First-principles data

* TlAgAl2F8 in #139: PBEsol (remark: doubtful: the cell and its end members may not have kept one structure) ΔE_mix vs. P4/mmm TlAlF4 and P4/mmm AgAlF4 -1.215 meV per atom